Computed values

Crystal  System  Theory  Shortest nonbonded distance from adsorbate H to surface S [Å]
SiH3(NiPr2) adsorbed on single-layer MoS2 without a substrate  non-dissociative adsorption, θ = 0.72 nm⁻²  r²SCAN+rVV10  2.97